We ran r²SCAN on a neutral Cr vacancy in spinel CoCr2O4 in Fd-3m (28-atom cell, from the pure elements) and found that its E_form is 5.37 eV.
When a neutral As vacancy in AlAs in I-4m2 (under -1% of biaxial strain in the (001) plane, 32-atom cell, Al-rich) is calculated with PBE+D4 (remark: doubtful: it includes the strain energy of another functional's geometry), the E_form is 3.06 eV.
We ran MACE-MPA-0 (machine-learned potential) on the P_N^0 defect in Ga2NP in P3m1, trigonal (referenced to the elemental phases, 36 atoms per supercell, biaxial ε∥ = -4.5% in (0001)) and found that its E_form is -0.04 eV.
When the V_Ta^0 defect in TaTi3Si4 in Pmmm, orthorhombic (32-atom cell, μi = μi(pure element)) is calculated with PET-OMat-S (machine-learned potential), the E_form is 1.50 eV.
We ran SevenNet-l3i5 (machine-learned potential) on the V_P^0 defect (site 1 of 3) in Ga6P5As in Pmm2, orthorhombic (24-atom cell, μi = μi(pure element)) and found that its E_form is 2.64 eV.
We ran GGA-PBE on the Si_Sn^0 defect (site 3 of 3) in ordered Sn0.25Si0.75 in R3, rhombohedral (24-atom supercell, Si-rich conditions) and found that its E_form is 0.46 eV.
When the V_N^0 defect (site 1 of 4) in Hf4TiCN4 in Cm, monoclinic (30-atom cell, μi = μi(pure element)) is calculated with GGA-PBE, the E_form is 2.72 eV.
When the O_i^0 defect in ordered In0.5Al0.5P0.5As0.5 in R3m, rhombohedral (28-atom cell, μi = μi(pure element)) is calculated with MACE-MPA-0+D3(BJ) (machine-learned potential), the E_form is -2.68 eV.
When the Si_Ru^0 defect in RuNiGeSi in P21, monoclinic (32-atom cell, μi = μi(pure element)) is calculated with PET-OMAD-S (machine-learned potential), the E_form is 2.89 eV.
We ran MACE-MPA-0 (machine-learned potential) on the Mg_Zn^0 defect in ordered Mg0.75Zn0.25O in R-3m, rhombohedral (32-atom cell, μi = μi(pure element)) and found that its E_form is -2.85 eV.
We ran GGA-PBEsol on the V_O^0 defect (4-fold site) in Sr2RuNbO6 in I4/m, tetragonal (30-atom cell, μi = μi(pure element)) and found that its E_form is 4.76 eV.
We ran MACE-MPA-0 (machine-learned potential) on the N_i^0 defect in HfSi5N8 in I-4, tetragonal (28-atom cell, μi = μi(pure element)) and found that its E_form is 2.12 eV.